First-principles data

compound & symmetry & case & functional & remark & defect formation energy [eV] \\
\hline
Mo₂V₂Se₇Te & Cm & Hᵢ⁰ center, 24-atom supercell, elemental reference states & vdW-DF2 & doubtful: it includes the strain energy of another functional's geometry & 0.17 \\
Ni₇Au₂ & P-31m & Ni(Au)⁰ center, 27-atom cell, Au-rich growth conditions & r2SCAN+rVV10 & doubtful: it includes the strain energy of another functional's geometry & -0.58 \\
Si₂Se & - & Se(Si)⁰ center (next to 2 Se and 2 Si) in a sheet, 24-atom cell, Se-rich growth conditions & BLYP & doubtful: it includes the strain energy of another functional's geometry & 1.72 \\
Cu₂CdSnS₃Se & Cm & Sᵢ⁰ center, 32-atom supercell, elemental reference states & DFT-PBEsol & - & 1.47 \\
Ti₈C₄N₃O & R-3m & V(Ti)⁰ center (next to 3 C and 3 N), 32-atom supercell, elemental reference states & DFT-HSE06 & doubtful: it includes the strain energy of another functional's geometry & 6.17 \\
MgHgZnSe₃ & P3m1 & Fᵢ⁰ center, 24-atom supercell, elemental reference states & WC & doubtful: it includes the strain energy of another functional's geometry & -2.67 \\
Sr₃Sn₄Sb & I4/mcm & Sb(Sn)⁰ center, 32-atom supercell, elemental reference states & DFT-PBEsol & - & -0.27 \\
Cd₂Sn₃ZnO₆ & Cm & Fᵢ⁰ center, 24-atom supercell, elemental reference states & HSE06+D3(BJ) & doubtful: it includes the strain energy of another functional's geometry & -2.94 \\
Ti₃S₄Se₂ & P3m1 & V(S)⁰ center (site 4 of 4), 36-atom supercell, elemental reference states & PET-MAD-S 1.6 (machine-learned potential) & doubtful: it includes the strain energy of another functional's geometry & 2.61 \\
AgCuF₆ & P312 & V(F)⁰ center, 24-atom supercell, elemental reference states & SevenNet-0 (machine-learned potential) & - & 0.70 \\
Ca₂Sc₂Sb₂P & I4/mmm & V(Ca)⁰ center, 35-atom supercell, elemental reference states & DFT-r2SCAN & - & 1.35 \\
Sc5BiTe4 & Immm & neutral N interstitial, 30-atom cell, from the pure elements & DFT-HSE06 & doubtful: it includes the strain energy of another functional's geometry & -2.23 \\
MnSn₄ & Fmmm & Oᵢ⁰ center, 30-atom cell, Mn-rich growth conditions & DFT (LDA) & doubtful: it includes the strain energy of another functional's geometry & -0.88 \\
K3HfNb2O9 & P-3m1 & neutral K vacancy (site 1 of 2), 30-atom cell, from the pure elements & DFT-r2SCAN & - & 5.22 \\
Ag₃TeS₃ & P2₁/m & V(S)⁰ center (site 1 of 3), 28-atom supercell, elemental reference states & DFT-HSE06 & doubtful: it includes the strain energy of another functional's geometry & 0.58 \\
GaAl₃N₄ & P-4m2 & V(N)⁰ center (next to 2 Al and 2 Ga), 32-atom supercell, elemental reference states & DFT (LDA) & doubtful: it includes the strain energy of another functional's geometry & 4.90 \\
FeTeO3F & P21/c & neutral Cu interstitial, 48-atom cell, from the pure elements & DFT-HSE06 & not the ground state; doubtful: it includes the strain energy of another functional's geometry & 1.35 \\
Ga6As5Sb & P3m1 & neutral As vacancy (site 5 of 5), 36-atom cell, from the pure elements & TPSS & doubtful: it includes the strain energy of another functional's geometry & 2.64 \\
Sc₈As₃PTe₃ & R-3m & As(Te)⁰ center, 30-atom supercell, elemental reference states & r2SCAN+SOC & doubtful: it includes the strain energy of another functional's geometry & -0.32 \\
Ba₂VN₃ & Cmcm & v(N)⁰ center (5-fold site), 36-atom supercell, elemental reference states & DFT-r2SCAN & - & 2.67 \\
MgIn₇ & Fm-3m & Mg(In)⁰ center (next to 12 In), 32-atom cell, Mg-rich growth conditions & PET-OMAD-S (machine-learned potential) & - & -0.26 \\
YAg₂Si₂ & I4/mmm & Nᵢ⁰ center, 25-atom supercell, elemental reference states & DFT-PBEsol & - & 0.63 \\
ScMnFe2C & P4/mmm & neutral Sc-on-Mn antisite, 40-atom cell, from the pure elements & DFT-PBEsol & - & 0.94 \\
YRhGe & Pnma & Ge(Rh)⁰ center, 24-atom supercell, elemental reference states & DFT-PBEsol & - & 1.40 \\